Relaxed structures from a DFT study of interstitial B at the 30° Shockley partial in Ge (Fd-3m)

They can include metastable forms and reference structures, such as a clean host or a free molecule. Learned potentials proposed many of the starting structures, and made any amorphous part.

The defect in the perfect supercell (BGe576, charge +3), relaxed in r2SCAN:
577
Lattice="20.8635 -19.6703 0 20.8635 19.6703 0 0 0 16.0607" pbc="T T T"
Ge 20.863 -17.211 0.004
Ge 23.18 -16.394 0.004
Ge 16.225 -13.934 0.004
Ge 23.18 -13.933 0.003
Ge 18.541 -13.117 0.005
Ge 25.498 -13.117 0.004
Ge 11.589 -10.653 0.004
Ge 18.541 -10.656 0.004
Ge 25.496 -10.656 0.002
Ge 13.906 -9.836 0.005
Ge 20.858 -9.838 0.005
Ge 27.816 -9.841 0.008
Ge 13.906 -7.376 0.004
Ge 20.855 -7.377 0.006
Ge 9.27 -6.559 0.004
Ge 16.223 -6.559 0.005
Ge 23.169 -6.558 0.011
Ge 30.149 -6.543 0.035
Ge 9.271 -4.098 0.003
Ge 16.224 -4.099 0.003
Ge 23.174 -4.097 0.005
Ge 30.121 -4.089 0.011
Ge 37.111 -4.105 0.014
Ge 4.636 -3.28 0.004
Ge 11.588 -3.282 0.004
Ge 18.54 -3.281 0.004
Ge 25.489 -3.277 0.009
Ge 32.441 -3.299 0.037
Ge 4.636 -0.82 0.003
Ge 11.589 -0.822 0.003
Ge 18.542 -0.82 0.002
Ge 25.494 -0.816 0.005
Ge 39.409 -0.819 0.005
Ge -0.001 -0.002 0.004
Ge 6.953 -0.003 0.004
Ge 13.906 -0.005 0.003
Ge 20.859 -0.002 0.004
Ge 27.81 0.005 0.01
Ge 34.773 -0.001 0.01
Ge 6.953 2.458 0.003
Ge 13.908 2.455 0.002
Ge 20.861 2.459 0.002
Ge 27.814 2.465 0.005
Ge 34.771 2.46 0.004
Ge 9.27 3.274 0.003
Ge 16.224 3.271 0.004
Ge 23.177 3.277 0.004
Ge 30.13 3.285 0.012
Ge 37.088 3.275 0.005
Ge 9.271 5.734 0.003
Ge 16.228 5.731 0.004
Ge 23.18 5.738 0.002
Ge 30.133 5.744 0.007
Ge 11.591 6.539 0.006
Ge 18.543 6.553 0.001
Ge 25.496 6.556 0.004
Ge 32.451 6.557 0.006
Ge 11.603 8.995 0.012
Ge 18.544 9.014 -0.002
Ge 25.498 9.017 0.003
Ge 20.861 9.831 0.002
Ge 27.815 9.834 0.004
Ge 20.868 12.292 0.005
Ge 27.816 12.294 0.003
Ge 23.183 13.112 0.006
Ge 23.183 15.572 0.003
Ge 18.558 16.392 0.008
Ge 33.613 -6.561 1.94
Ge 19.703 -16.394 2.012
Ge 19.703 -13.933 2.011
Ge 26.657 -13.935 2.01
Ge 15.065 -13.116 2.013
Ge 22.02 -13.116 2.012
Ge 15.065 -10.655 2.011
Ge 22.02 -10.655 2.01
Ge 28.976 -10.659 2.013
Ge 17.382 -9.838 2.013
Ge 24.338 -9.838 2.011
Ge 10.429 -7.376 2.012
Ge 17.381 -7.377 2.012
Ge 24.346 -7.377 2.007
Ge 31.3 -7.377 2.032
Ge 12.746 -6.559 2.013
Ge 19.697 -6.559 2.014
Ge 26.668 -6.557 2.007
Ge 5.795 -4.098 2.01
Ge 12.748 -4.099 2.011
Ge 19.699 -4.097 2.011
Ge 26.653 -4.097 2.013
Ge 33.614 -4.105 2.033
Ge 8.112 -3.281 2.012
Ge 15.064 -3.282 2.012
Ge 22.015 -3.279 2.013
Ge 28.966 -3.274 2.022
Ge 35.929 -3.279 2.009
Ge 1.158 -0.82 2.011
Ge 8.113 -0.82 2.01
Ge 15.066 -0.822 2.01
Ge 22.018 -0.818 2.011
Ge 28.973 -0.815 2.013
Ge 35.933 -0.82 2.014
Ge 3.475 -0.003 2.012
Ge 10.429 -0.003 2.011
Ge 17.383 -0.005 2.011
Ge 24.335 0 2.013
Ge 31.295 -0.012 2.009
Ge 38.25 -0.001 2.013
Ge 3.476 2.458 2.011
Ge 10.431 2.458 2.009
Ge 17.385 2.455 2.009
Ge 24.337 2.461 2.011
Ge 31.296 2.453 2.009
Ge 38.249 2.46 2.011
Ge 5.793 3.275 2.011
Ge 12.749 3.271 2.011
Ge 19.701 3.276 2.01
Ge 26.653 3.28 2.014
Ge 33.611 3.276 2.013
Ge 12.751 5.731 2.011
Ge 19.704 5.737 2.007
Ge 26.656 5.741 2.012
Ge 33.611 5.737 2.011
Ge 8.111 6.551 2.011
Ge 15.057 6.576 1.994
Ge 22.02 6.554 2.01
Ge 28.973 6.559 2.015
Ge 15.053 9.048 1.979
Ge 22.022 9.015 2.008
Ge 28.974 9.019 2.012
Ge 10.428 9.832 2.007
Ge 17.378 9.836 2.002
Ge 24.338 9.833 2.011
Ge 31.292 9.834 2.013
Ge 17.348 12.294 1.98
Ge 24.343 12.294 2.01
Ge 19.677 13.111 1.995
Ge 26.658 13.112 2.012
Ge 19.709 15.571 2.013
Ge 22.025 16.389 2.013
Ge 20.862 -17.211 4.018
Ge 23.179 -16.395 4.019
Ge 16.226 -13.932 4.019
Ge 23.179 -13.934 4.018
Ge 18.543 -13.116 4.02
Ge 25.496 -13.117 4.019
Ge 11.589 -10.654 4.019
Ge 18.543 -10.655 4.018
Ge 25.497 -10.656 4.018
Ge 13.906 -9.838 4.02
Ge 20.86 -9.838 4.019
Ge 27.814 -9.839 4.019
Ge 13.906 -7.377 4.019
Ge 20.864 -7.376 4.016
Ge 27.816 -7.379 4.019
Ge 9.269 -6.559 4.021
Ge 16.223 -6.56 4.021
Ge 23.182 -6.559 4.016
Ge 30.13 -6.556 4.029
Ge 9.271 -4.098 4.018
Ge 16.224 -4.099 4.018
Ge 23.177 -4.098 4.018
Ge 30.133 -4.097 4.023
Ge 37.092 -4.098 4.013
Ge 4.636 -3.281 4.019
Ge 11.588 -3.281 4.019
Ge 18.54 -3.28 4.02
Ge 25.493 -3.279 4.021
Ge 32.448 -3.278 4.03
Ge 4.635 -0.82 4.018
Ge 11.589 -0.821 4.017
Ge 18.542 -0.819 4.019
Ge 25.497 -0.818 4.018
Ge 32.455 -0.818 4.021
Ge 39.409 -0.819 4.018
Ge -0.001 -0.002 4.02
Ge 6.952 -0.004 4.019
Ge 13.906 -0.005 4.019
Ge 20.858 -0.001 4.02
Ge 27.813 0.002 4.021
Ge 34.771 0 4.021
Ge 6.953 2.457 4.017
Ge 13.908 2.455 4.016
Ge 20.86 2.46 4.018
Ge 27.815 2.462 4.019
Ge 34.772 2.461 4.019
Ge 9.27 3.273 4.018
Ge 16.221 3.282 4.011
Ge 23.177 3.277 4.02
Ge 30.134 3.274 4.018
Ge 37.089 3.277 4.02
Ge 9.271 5.734 4.017
Ge 16.221 5.746 4.001
Ge 23.179 5.739 4.018
Ge 30.135 5.736 4.017
Ge 11.587 6.551 4.016
Ge 18.541 6.555 4.013
Ge 25.495 6.556 4.02
Ge 32.451 6.555 4.02
Ge 11.589 9.011 4.011
Ge 18.542 9.016 4.008
Ge 25.497 9.017 4.018
Ge 13.904 9.833 4.005
Ge 20.858 9.833 4.013
Ge 27.814 9.834 4.021
Ge 13.909 12.292 3.965
Ge 20.851 12.294 4.002
Ge 27.815 12.295 4.02
Ge 16.223 13.112 4.006
Ge 23.172 13.111 4.012
Ge 23.183 15.572 4.018
Ge 18.545 16.391 4.018
Ge 19.703 -16.394 6.027
Ge 19.702 -13.933 6.026
Ge 26.656 -13.935 6.024
Ge 15.066 -13.115 6.028
Ge 22.019 -13.117 6.027
Ge 15.066 -10.654 6.026
Ge 22.019 -10.655 6.025
Ge 28.974 -10.659 6.024
Ge 17.383 -9.838 6.027
Ge 24.336 -9.839 6.026
Ge 10.429 -7.376 6.026
Ge 17.385 -7.377 6.025
Ge 24.336 -7.378 6.026
Ge 31.296 -7.384 6.024
Ge 12.746 -6.559 6.028
Ge 19.703 -6.559 6.026
Ge 26.652 -6.558 6.025
Ge 33.609 -6.558 5.987
Ge 5.794 -4.098 6.026
Ge 12.748 -4.098 6.026
Ge 19.701 -4.098 6.026
Ge 26.653 -4.098 6.027
Ge 33.619 -4.099 6.025
Ge 8.111 -3.282 6.027
Ge 15.065 -3.281 6.027
Ge 22.017 -3.28 6.027
Ge 28.968 -3.276 6.026
Ge 35.934 -3.278 6.022
Ge 1.159 -0.819 6.026
Ge 8.111 -0.821 6.025
Ge 15.066 -0.821 6.025
Ge 22.02 -0.819 6.026
Ge 28.974 -0.816 6.027
Ge 35.933 -0.818 6.025
Ge 3.476 -0.003 6.027
Ge 10.429 -0.005 6.026
Ge 17.38 0.003 6.025
Ge 24.337 -0.001 6.027
Ge 31.29 0.002 6.026
Ge 38.249 0 6.027
Ge 3.476 2.458 6.025
Ge 10.429 2.455 6.024
Ge 17.38 2.467 6.022
Ge 24.338 2.46 6.026
Ge 31.294 2.462 6.027
Ge 38.249 2.46 6.026
Ge 5.793 3.274 6.026
Ge 12.747 3.272 6.024
Ge 19.699 3.278 6.025
Ge 26.655 3.279 6.027
Ge 33.611 3.279 6.027
Ge 12.749 5.732 6.02
Ge 19.699 5.739 6.021
Ge 26.657 5.74 6.026
Ge 33.612 5.739 6.026
Ge 15.066 6.547 6.016
Ge 8.11 6.551 6.025
Ge 22.017 6.556 6.025
Ge 28.974 6.554 6.027
Ge 15.072 9.004 6.005
Ge 22.018 9.017 6.022
Ge 28.975 9.015 6.026
Ge 10.428 9.827 6.02
Ge 17.386 9.83 6.019
Ge 24.335 9.834 6.026
Ge 31.292 9.833 6.028
Ge 17.396 12.29 6.006
Ge 24.329 12.294 6.023
Ge 19.708 13.111 6.018
Ge 26.649 13.111 6.026
Ge 19.707 15.572 6.022
Ge 22.023 16.39 6.026
Ge 20.863 -17.211 8.033
Ge 23.179 -16.395 8.034
Ge 16.226 -13.932 8.034
Ge 23.179 -13.934 8.033
Ge 18.543 -13.116 8.035
Ge 25.496 -13.119 8.033
Ge 11.589 -10.654 8.034
Ge 18.543 -10.655 8.034
Ge 25.494 -10.658 8.032
Ge 13.906 -9.837 8.035
Ge 20.86 -9.838 8.034
Ge 27.812 -9.843 8.031
Ge 13.907 -7.377 8.033
Ge 20.86 -7.377 8.034
Ge 27.812 -7.382 8.03
Ge 9.268 -6.559 8.034
Ge 16.225 -6.56 8.034
Ge 23.177 -6.559 8.034
Ge 30.125 -6.556 8.021
Ge 9.271 -4.099 8.033
Ge 16.224 -4.099 8.033
Ge 23.176 -4.098 8.034
Ge 30.131 -4.096 8.03
Ge 37.098 -4.097 8.023
Ge 4.634 -3.282 8.035
Ge 11.588 -3.282 8.035
Ge 18.54 -3.279 8.033
Ge 25.492 -3.279 8.034
Ge 32.446 -3.273 8.021
Ge 4.634 -0.821 8.033
Ge 11.589 -0.821 8.033
Ge 18.541 -0.817 8.031
Ge 25.497 -0.818 8.034
Ge 32.456 -0.813 8.032
Ge 39.41 -0.818 8.032
Ge 0 -0.002 8.034
Ge 6.952 -0.005 8.034
Ge 13.906 -0.004 8.033
Ge 20.859 -0.001 8.033
Ge 27.813 0.003 8.034
Ge 34.773 0.003 8.033
Ge 6.952 2.456 8.032
Ge 13.907 2.457 8.031
Ge 20.86 2.46 8.031
Ge 27.815 2.463 8.034
Ge 34.772 2.463 8.033
Ge 9.269 3.272 8.033
Ge 16.221 3.28 8.034
Ge 23.177 3.278 8.033
Ge 30.133 3.279 8.035
Ge 37.09 3.278 8.035
Ge 9.269 5.732 8.03
Ge 16.222 5.743 8.032
Ge 23.178 5.739 8.031
Ge 30.135 5.739 8.034
Ge 11.588 6.545 8.03
Ge 18.541 6.554 8.032
Ge 25.495 6.556 8.034
Ge 32.452 6.556 8.035
Ge 11.59 9.004 8.022
Ge 18.543 9.015 8.027
Ge 25.497 9.017 8.032
Ge 13.912 9.806 8.016
Ge 20.859 9.833 8.033
Ge 27.814 9.833 8.034
Ge 13.957 12.257 7.959
Ge 20.853 12.293 8.034
Ge 27.814 12.294 8.031
Ge 16.251 13.113 8.017
Ge 23.173 13.111 8.036
Ge 23.18 15.572 8.033
Ge 18.551 16.392 8.031
Ge 19.704 -16.393 10.042
Ge 19.703 -13.932 10.041
Ge 26.653 -13.938 10.04
Ge 15.066 -13.115 10.043
Ge 22.02 -13.117 10.042
Ge 15.066 -10.654 10.042
Ge 22.019 -10.655 10.041
Ge 28.968 -10.665 10.037
Ge 17.383 -9.838 10.043
Ge 24.336 -9.84 10.041
Ge 10.429 -7.376 10.04
Ge 17.383 -7.377 10.041
Ge 24.335 -7.379 10.042
Ge 31.282 -7.4 10.019
Ge 12.746 -6.559 10.042
Ge 19.7 -6.558 10.042
Ge 26.653 -6.557 10.037
Ge 33.673 -6.604 10.002
Ge 5.794 -4.098 10.04
Ge 12.748 -4.099 10.041
Ge 19.7 -4.097 10.04
Ge 26.649 -4.097 10.043
Ge 33.628 -4.082 10.019
Ge 8.111 -3.281 10.042
Ge 15.065 -3.282 10.042
Ge 22.016 -3.279 10.042
Ge 28.962 -3.271 10.03
Ge 35.947 -3.27 10.033
Ge 1.157 -0.821 10.041
Ge 8.112 -0.821 10.041
Ge 15.066 -0.822 10.04
Ge 22.018 -0.818 10.04
Ge 28.971 -0.812 10.044
Ge 35.936 -0.81 10.038
Ge 3.474 -0.004 10.043
Ge 10.429 -0.004 10.042
Ge 17.382 -0.002 10.04
Ge 24.335 0 10.041
Ge 31.29 0 10.038
Ge 38.254 0.003 10.042
Ge 3.474 2.457 10.041
Ge 10.43 2.457 10.04
Ge 17.384 2.458 10.038
Ge 24.337 2.461 10.04
Ge 31.295 2.464 10.044
Ge 38.251 2.463 10.041
Ge 5.792 3.272 10.041
Ge 12.748 3.272 10.04
Ge 19.7 3.276 10.04
Ge 26.654 3.28 10.042
Ge 33.612 3.279 10.043
Ge 12.749 5.732 10.037
Ge 19.703 5.737 10.038
Ge 26.656 5.74 10.04
Ge 33.612 5.74 10.042
Ge 8.108 6.545 10.04
Ge 15.061 6.562 10.045
Ge 22.019 6.554 10.04
Ge 28.973 6.556 10.042
Ge 15.067 9.03 10.041
Ge 22.021 9.015 10.038
Ge 28.975 9.017 10.041
Ge 10.425 9.811 10.031
Ge 17.387 9.829 10.041
Ge 24.337 9.833 10.041
Ge 31.292 9.834 10.042
Ge 17.369 12.286 10.043
Ge 24.339 12.294 10.039
Ge 19.691 13.111 10.047
Ge 26.656 13.111 10.041
Ge 19.706 15.571 10.039
Ge 22.023 16.389 10.042
Ge 20.861 -17.213 12.049
Ge 16.228 -13.928 12.05
Ge 23.175 -13.938 12.049
Ge 25.492 -13.126 12.05
Ge 11.589 -10.654 12.049
Ge 18.543 -10.653 12.049
Ge 25.485 -10.668 12.05
Ge 27.803 -9.864 12.05
Ge 20.86 -9.837 12.05
Ge 13.906 -7.377 12.049
Ge 20.859 -7.376 12.048
Ge 9.269 -6.559 12.05
Ge 16.223 -6.559 12.05
Ge 9.271 -4.099 12.048
Ge 16.224 -4.099 12.048
Ge 23.174 -4.097 12.049
Ge 37.102 -4.091 12.041
Ge 4.635 -3.281 12.05
Ge 11.588 -3.282 12.05
Ge 18.54 -3.28 12.049
Ge 4.635 -0.82 12.049
Ge 11.589 -0.822 12.048
Ge 18.542 -0.819 12.047
Ge 25.494 -0.816 12.049
Ge 39.409 -0.818 12.049
Ge 6.952 -0.004 12.05
Ge 13.906 -0.005 12.049
Ge 20.858 -0.001 12.049
Ge 6.952 2.457 12.048
Ge 13.908 2.455 12.046
Ge 20.861 2.459 12.047
Ge 27.814 2.464 12.049
Ge 9.269 3.272 12.049
Ge 16.224 3.274 12.047
Ge 23.177 3.277 12.049
Ge 9.269 5.732 12.047
Ge 16.227 5.735 12.045
Ge 23.18 5.738 12.047
Ge 30.134 5.74 12.049
Ge 11.588 6.539 12.047
Ge 18.543 6.552 12.047
Ge 25.496 6.556 12.049
Ge 11.585 8.998 12.039
Ge 18.547 9.012 12.048
Ge 25.498 9.017 12.048
Ge 20.862 9.832 12.048
Ge 27.815 9.834 12.05
Ge 20.863 12.292 12.046
Ge 27.816 12.294 12.048
Ge 23.18 13.111 12.048
Ge 23.183 15.572 12.048
Ge 18.555 16.393 12.049
Ge 23.178 -16.398 12.05
Ge 18.545 -13.114 12.051
Ge 13.906 -9.837 12.05
Ge 27.748 -7.413 12.068
Ge 23.176 -6.558 12.051
Ge 30.083 -6.601 12.09
Ge 30.106 -4.08 12.053
Ge 25.49 -3.277 12.051
Ge 32.474 -3.221 12.091
Ge 32.464 -0.745 12.069
Ge -0.001 -0.003 12.051
Ge 27.81 0.004 12.051
Ge 34.791 0.017 12.052
Ge 34.778 2.475 12.051
Ge 30.131 3.28 12.052
Ge 37.095 3.284 12.051
Ge 32.451 6.556 12.051
Ge 13.899 9.805 12.074
Ge 16.247 13.126 12.076
Ge 13.935 12.271 12.24
Ge 32.634 -5.867 12.345
Ge 19.699 -16.4 14.059
Ge 19.699 -13.937 14.057
Ge 26.663 -13.927 14.056
Ge 15.066 -13.114 14.059
Ge 22.017 -13.12 14.058
Ge 15.066 -10.653 14.057
Ge 22.015 -10.658 14.057
Ge 28.982 -10.64 14.06
Ge 17.383 -9.837 14.058
Ge 24.333 -9.841 14.059
Ge 10.43 -7.376 14.056
Ge 17.383 -7.377 14.056
Ge 24.321 -7.38 14.063
Ge 12.747 -6.559 14.058
Ge 19.7 -6.559 14.058
Ge 26.633 -6.556 14.076
B 33.644 -6.583 14.116
Ge 5.795 -4.098 14.056
Ge 12.748 -4.099 14.056
Ge 19.7 -4.098 14.056
Ge 26.644 -4.095 14.06
Ge 8.111 -3.282 14.057
Ge 15.064 -3.282 14.057
Ge 22.016 -3.279 14.058
Ge 28.957 -3.268 14.069
Ge 35.962 -3.302 14.065
Ge 1.161 -0.817 14.057
Ge 8.112 -0.821 14.056
Ge 15.066 -0.822 14.055
Ge 22.018 -0.818 14.056
Ge 28.968 -0.808 14.061
Ge 35.917 -0.832 14.062
Ge 3.478 0 14.058
Ge 10.429 -0.005 14.057
Ge 17.382 -0.002 14.056
Ge 24.334 0 14.058
Ge 31.282 0.018 14.077
Ge 38.243 -0.015 14.059
Ge 3.479 2.462 14.056
Ge 10.43 2.455 14.055
Ge 17.384 2.459 14.054
Ge 24.337 2.461 14.056
Ge 31.291 2.476 14.064
Ge 38.244 2.451 14.058
Ge 5.797 3.28 14.057
Ge 12.747 3.269 14.055
Ge 19.701 3.275 14.056
Ge 26.654 3.28 14.058
Ge 33.612 3.282 14.061
Ge 12.75 5.729 14.055
Ge 19.703 5.736 14.054
Ge 26.657 5.74 14.056
Ge 33.612 5.742 14.058
Ge 15.069 6.539 14.059
Ge 8.121 6.562 14.057
Ge 22.02 6.554 14.056
Ge 28.974 6.556 14.058
Ge 15.071 8.995 14.069
Ge 22.022 9.015 14.055
Ge 28.975 9.017 14.056
Ge 10.46 9.808 14.063
Ge 17.384 9.832 14.053
Ge 24.338 9.833 14.057
Ge 31.292 9.834 14.058
Ge 17.405 12.294 14.07
Ge 24.339 12.294 14.055
Ge 19.717 13.113 14.06
Ge 26.656 13.111 14.057
Ge 19.71 15.573 14.057
Ge 22.026 16.392 14.057
Ge 31.456 -7.394 14.177
Ge 33.682 -4.246 14.179
Ge 13.796 12.371 15.864
Ge 13.888 9.887 16.028
Ge 16.167 13.11 16.029
Ge 27.83 -7.383 16.054
Ge 32.463 -0.83 16.056
